rhodium aluminide (RhAl) [Pm-3m, #221], Au diffusion via vacancies, occupying the Al lattice site, associated with a missing Al atom / DFT-r2SCAN / q_Bader(Au) at the transition state -0.27 e / magnetic moment of Au at the transition state 0 μ_B / relaxation volume ΔV_rel at the transition state 8.0 Å3 / nearest gold-rhodium distance at the transition state 2.46 Å
α-cristobalite SiO2(101) surface with 4.9 single silanol groups per nm², band of the bend of OH bonded to B and Hf (the higher in wavenumber of 2 such; one mode per cell) at the reacting site after the step B-O-H* + HfCl4 → B-O-HfCl3* + HCl (earlier: BCl3 binds at O-H and loses Cl as HCl, then H2O replaces the grafted group's Cl with OH, releasing HCl (twice)), computational cell 1.6 nm² in area / DFT-PBEsol (remark: not checked against measurements; the product may have lower forms) / infrared band strength per cell for out-of-plane polarisation 0.2 km/mol
an intermediate of the gas-phase protolysis Ru(dmpd)2 + HI → Ru(dmpd)I + Hdmpd, singlet, whose only reacting bonds are the old Ru-C and the new H-C; Hdmpd: 2,4-dimethyl-1,3-pentadiene, dmpd: 2,4-dimethylpentadienyl / ωB97X-D3(BJ) / entropy change from the isolated reactants at 298 K and 1 bar -142.4 J/(mol K) / length of the additional Ru-H bond between the two reactants 1.88 Å / Mayer bond order for the additional inter-reactant Ru-H bond 0.23 / net charge of the first reactant fragment from Hirshfeld population analysis 0.60 e
the aqueous cleavage of the Si-N bond of Si(OH)2F-NHSiH3 (a cluster model of silicon nitride) by H3PO4 with H3O⁺, 3 further explicit waters, etchant at 1 mol/L, its parts already together, associative path / r²SCAN-D4/SMD//B3LYP-D4 (remark: this method missed its lab check; the change with temperature is unreliable; ωB97M-V's Si-N barriers are far below those from measured etch rates) / log10 of the Eyring rate constant per bond (s⁻¹) at 80 °C and 1 M preassociated etchant 6.9 / log10 of the Eyring rate constant per bond (s⁻¹) at 160 °C and 1 M preassociated etchant 6.1
beta-Ga2O3 [C2/m], C on O's site next to Ca on Ga's site, charge 0, spin 1/2, on the O site with 3 Ga at a mean 1.91 Å and the Ga site with 6 O at a mean 2.00 Å, about C1 symmetry, nucleus: Ca with 5 O at 2.16 to 2.34 Å and 1 C at 2.58 Å, part of the defect, 2.58 Å from the atom with the most spin / DFT-HSE06 (remark: the isotropic part lacks core polarization) / smallest principal ⁴³Ca hyperfine interaction constant by absolute value -16.7 MHz / intermediate-magnitude principal value of the ⁴³Ca hyperfine tensor -16.8 MHz / ⁴³Ca hyperfine tensor eigenvalue of largest absolute value -24.7 MHz
amorphous InGaZnO_x (In/Ga/Zn molar ratio 2/2/1), O atom (neighbours Ga at 1.84 Å (which has 4 O), Zn at 1.92 Å (4 O), In at 2.20 Å (6 O)), defect-free, melt-quenched sample 7, broadened by 1 eV, energy scale aligned to the experimental peak of ZnO / r²SCAN with half a core hole (remark: such values missed their lab check; a learned potential made the glass) / O K-edge XANES onset energy at σ = 0.25 Mb 531.85 eV / centroid energy of the O K-edge absorption spectrum between 528 and 548 eV 539.14 eV / O K-edge XANES peak energy (peak 1 of 4) 533.8 eV / photon energy of O K-edge absorption peak 2 of 4 536.9 eV / O K-edge absorption peak energy (3rd of 4 peaks) 538.9 eV / location of the 4th of 4 maxima in the O K-edge absorption cross-section 547.0 eV
the reaction CNH* → NH* + C* on Al-terminated NiAl(100) / RPBE//rev-vdW-DF2 / Ea from the adsorbed reactant 1.03 eV
reaction Ti(N(CH3)2)3(Cp)* → Ti(CH3NCH2)(N(CH3)2)2(Cp)* + H* on Si/Ti-terminated C54-TiSi2(131) (axes a < b < c) / rev-vdW-DF2 (remark: this method missed its lab check; an adsorbate's ring lies on the surface, and has nearly left its metal; the barrier may be too low, as DFT didn't follow the whole path) / Ea from the adsorbed reactant 1.01 eV
ordered In0.25Al0.75P [P-43m, #215], Mo dopant on an In site, chemically ordered alloy, growth conditions giving the lowest formation energy, Δμ(Mo) = -0.66 eV, Δμ(In) = 0 eV with respect to elemental Mo and In / r²SCAN with HSE06 band edges (remark: not checked against measurements) / energy of formation for net charge +3 with the electron chemical potential at the VBM 2.05 eV / energy of formation for net charge +2 with the electron chemical potential at the VBM 1.62 eV / energy of formation for net charge +1 with the electron chemical potential at the VBM 1.51 eV / energy of formation for net charge 0 with the electron chemical potential at the VBM 3.02 eV / energy of formation for net charge -1 with the electron chemical potential at the VBM 5.11 eV / energy of formation for net charge -2 with the electron chemical potential at the VBM 8.06 eV
In-Ga-O in the amorphous phase (In:Ga at. ratio 2:1), O atom (bonded to 2 In and 1 Ga; 3.46 Å from the defect) at interstitial H (charge -1; as H on metal; nearest metals Ga at 1.6 Å, In at 2.5 Å, In at 2.8 Å, In at 3.0 Å and Ga at 3.2 Å) / HSE06 on r²SCAN geometries (remark: such values missed their lab check; a learned potential made the glass; usually not the lowest form at this charge) / ¹⁷O QCC (C_Q) 3.87 MHz
(0001) surface of α-Al2O3, hydroxylated with 15.3 bridging OH per nm², reaction O-Ti(OiPr)3* + H2O → O-Ti(OH)(OiPr)2* + iPrOH (co-reactant's ligand exchange; following O-H* + Ti(OiPr)4 → O-Ti(OiPr)3* + iPrOH; the grafted Ti is bonded to one O and two OH of the surface), simulation box cross-sectional area: 1.37 nm2 / r²SCAN+rVV10 / ΔE_ZPE for the forward barrier from the adsorbed state -0.07 eV / zero-point energy correction to the transition-state energy relative to the separated reactants 0.04 eV / zero-point vibrational energy (ZPVE) correction to the adsorption energy prior to reaction 0.11 eV / ZPE correction to the reaction energy from separated reactants to separated products 0.07 eV
amorphous In-Ga oxide (In:Ga = 1:5), O atom (bonded to 1 In and 2 Ga; 3.20 Å from the defect) (the lower in coupling of 2 such) at an O vacancy (charge 0; the missing O was bonded to 3 Ga; nearest metals Ga at 1.4 Å, Ga at 1.6 Å, Ga at 2.8 Å, Ga at 3.2 Å and Ga at 3.4 Å) / HSE06 on r²SCAN geometries (remark: such values missed their lab check; a learned potential made the glass) / ¹⁷O QCC (C_Q) 4.49 MHz
reaction Hf(MeCp)2* → Hf(MeCp)* + (MeCp)* on Hf/N-terminated HfN(100) / RPBE//rev-vdW-DF2 (remark: this method puts whole depositions too far uphill) / ΔEr (each adsorbed species calculated separately) -0.10 eV
Mo(C6H6)2* on Si-terminated tetragonal MoSi2(112) with I* preadsorbed at 4.8 nm⁻², slab area 1.65 × 10⁻¹⁴ cm² per cell / rev-vdW-DF2 (remark: this method missed its lab check on clean surfaces; includes a transfer of charge that depends on the cell, and is probably overstated) / energy of adsorption (negative = exothermic) -1.24 eV / change in E_ads with respect to the pristine surface (positive = less strongly bound) -0.20 eV
hafnium diboride (HfB2) [P6/mmm, #191], Os dopant on a Hf site, chemical potentials bounded by the elemental phases or spontaneous vacancy formation, competing compounds not considered / PBEsol on r²SCAN geometries (remark: not checked against measurements; may not be converged with the cell's size) / heat of solution of bulk osmium at the Hf-rich limit 5.32 eV / heat of solution of bulk osmium at the B-rich limit 2.08 eV
ScAl [Pm-3m], free-standing 0.64 nm diameter [110] nanowire, 8 atoms per repeat, as Al4Sc4 / PBEsol on rescaled r²SCAN geometries / max. site magnetic moment 0.16 μ_B / algebraically smallest magnetic moment on any atom (largest moment defined as positive) 0.00 μ_B / net total of the atom-resolved magnetic moments (8-atom cell) 0.54 μ_B
chlorinated monoclinic HfO2(-111), with 2.3 terminal Cl and 6.9 bridging Cl per nm², one impact of a neutral 50 eV Ar atom, incident along the normal, aimed at a point 0.1 Å from the highest Hf atom, on a line that passes 0.10 Å from Hf at the top and 1.27 Å from O 1.5 Å below the top, slab at 0 K, depths below the host's highest atom, negative above it / r²SCAN molecular dynamics (remark: one trajectory, not a mean) / instantaneous projectile kinetic energy (t = 26 fs) 2.07 eV / instantaneous projectile kinetic energy (t = 33.8 fs) 17.36 eV / instantaneous projectile kinetic energy (t = 40.7 fs) 19.27 eV / instantaneous projectile kinetic energy (t = 47.4 fs) 19.92 eV / instantaneous projectile kinetic energy (t = 60.6 fs) 20.14 eV / instantaneous projectile kinetic energy (t = 67.1 fs) 20.14 eV
gaseous TaCl2(OH), name: dichloro(hydroxo)tantalum / G0W0@ωB97X-D3(BJ)//ωB97X-D3(BJ) (remark: not checked against measurements; a ground state's spin is unsure; spin-contaminated) / ionisation energy of occupied level 7, counted from the highest, degenerate levels grouped 14.2 eV / ionisation energy of occupied level 8, counted from the highest, degenerate levels grouped 18.8 eV / ionisation energy of occupied level 9, counted from the highest, degenerate levels grouped 24.9 eV / ionisation energy of occupied level 10, counted from the highest, degenerate levels grouped 31.6 eV
(11-20) 180° domain boundary of R3c LiNbO3, Y wall, -2% biaxial strain perpendicular to the polar axis / DFT-r2SCAN / domain wall width 2ξ from a tanh fit 2.5 Å
clean TaC(100) surface, etch step SF6(g) → 2 F (each on 1 Ta) + SF4 (on 1 Ta), where the SF4 is held only through its F, with no bond from its S to the surface (SF6 breaking its S-F bond), periodic surface cell, 1.29 nm² in area / rev-vdW-DF2//r²SCAN+rVV10 (remark: not checked against measurements) / E(product) − E(separated reactants) -5.58 eV
β-Si3N4(0001) surface terminated with 6.0 NH2 and 6.0 NH per nm², band of the scissor of NH2 bonded to Si (3 modes per cell) at the reacting site before the step N-H* + Si(nPr)(OMe)3 → N-Si(nPr)(OMe)2* + MeOH, computational cell 1.5 nm² in area / DFT-PBEsol (remark: not checked against measurements) / infrared band strength per cell for out-of-plane polarisation 88 km/mol
Ag [Fm-3m], W on Ag's site at the 1/2⟨110⟩ edge dislocation, Burgers vector 1/2⟨110⟩, line along ⟨112⟩, glide plane (111), one defect per 9.9 Å of line / DFT-PBEsol / nearest-neighbor distance of W at the dislocation core 2.78 Å / q_Löwdin(W) at the dislocation core -0.38 e / separation between the most favourable binding site and the centre of the dislocation core 6.3 Å / Voronoi excess volume of its most favourable core site before segregation -1.3 %
gas-phase ligand exchange Rh(EtCp)(cod) + AlH3 → RhH(cod) + AlH2(EtCp), cod: 1,5-cyclooctadiene / r²SCAN-D4//ωB97X-D3(BJ) (remark: not checked against measurements) / reaction enthalpy ΔHr (298 K) 116.6 kJ/mol
Pca2_1 ZrO2 (111) slab in vacuum (6 cation layers), polar axis c, with 1 × (OH⁻ added on the positive face and H⁺ added on the negative face), doped with 1 Ge for Zr per 46 Å² cell, dopants in the outermost cation layer at the polarization's negative face / r²SCAN on r²SCAN+rVV10 geometries (remark: not checked against measurements; includes a lasting rearrangement of the host; sensitive to the arrangement of H) / E_vac offset change vs. undoped film (P+ face minus P− face) -0.22 eV
gaseous CoMe(CO)4, name: tetracarbonyl(methyl)cobalt / G0W0@ωB97X-D3(BJ)//ωB97X-D3(BJ) (remark: not checked against measurements) / ionisation energy of occupied level 13, counted from the highest, degenerate levels grouped 35.1 eV
CH adsorbed on the Si-terminated Mo3Si(110) surface pre-covered by 11.8 N nm⁻², slab area 1.35 × 10⁻¹⁴ cm² per cell / RPBE//rev-vdW-DF2 (remark: the same calculation in rev-vdW-DF2 missed its lab check on clean surfaces; the surface itself rearranges; the layer rearranges into a higher form than its reference, and a lower one may exist; the layer has a lower arrangement that the search missed; may include a further rebuilding of the surface) / formation energy ΔEf with respect to gaseous CH4 and H2 1.12 eV / change in E_ads with respect to the pristine surface (positive = less strongly bound) -0.55 eV
splitting of Si(OH)3–CH3 (a cluster mimicking low-k organosilica) at the Si–C bond by HF under aqueous conditions, 1 M etchant, no further explicit water, associative path / ωB97M-V/SMD//B3LYP-D4 (remark: this method missed its lab check) / free energy of the pre-reaction complex with respect to the isolated reactants at 25 °C 4.1 kJ/mol / G(TS1) − G(separated reactants) for Si–F bond formation with H transfer at 25 °C 97.6 kJ/mol / relative Gibbs energy of the intermediate adduct (25 °C, separated reactants taken as zero) 54.5 kJ/mol / Gibbs free energy change ΔG on going from the separated reactants to the second TS (Si–C scission and hydrogen transfer) at 25 °C 158.1 kJ/mol / relative free energy of the product complex (PC) at 25 °C, with the sum of the isolated reactants set to zero -111.4 kJ/mol
product complex (PC) for the ligand exchange SnCl2(g) + BBr3(g) → SnBrCl(g) + BBr2Cl(g), multiplicity: singlet / r²SCAN-D4//ωB97X-D3(BJ) (remark: not checked against measurements) / relative enthalpy ΔH at 298 K (isolated reactants taken as zero) -45.3 kJ/mol
amorphous InGaZnO_x (In/Ga/Zn molar ratio 1/4/1), O atom (bonded to 3 Ga and 1 Zn at 1.93 to 2.05 Å), melt-quench model no. 7, without defects / HSE06 on r²SCAN geometries (remark: such values missed their lab check; a learned potential made the glass; the sign means little, as η is near 1) / ¹⁷O QCC (C_Q) 1.17 MHz
Si→W substitution at the coincident-site-lattice interface of C54 TiSi2(001) and Ru(0001), substituting on the most compressed Si site, one solute atom per 0.79 nm², matched at 1:3 surface cells, rotated by 29.9°, Ru strained by 2% and 1.4%, with a the shortest axis and c the longest / DFT-r2SCAN (remark: not checked against measurements; an idealized interface, with no sites tried inside the Ru) / segregation energy relative to a substitutional site in bulk TiSi2 (negative = favorable segregation) -0.68 eV
niobium carbide (NbC) [Fm-3m, #225], Cd diffusion via vacancies, occupying the Nb lattice site, associated with a missing Nb atom / optB86b-vdW on r²SCAN geometries (remark: not checked against measurements; an upper bound; activation energies built on it missed their lab check) / migration barrier in all three dimensions 3.55 eV / energy of the highest solute–vacancy exchange transition state above the lowest-energy solute–vacancy pair 1.15 eV
bare GaN(10-10), F atom (bonded to Mo, and to Ga of the surface; F-Mo 2.10 Å, F-surface Ga 1.95 Å) of intact adsorbed MoF6, coverage 1.01 per nm² / HSE06 ΔSCF on r²SCAN+rVV10 geometries (remark: not checked against measurements) / chemical shift ΔEb of the fluorine 1s binding energy relative to fluorine bonded to molybdenum in MoF6 vapour -2.97 eV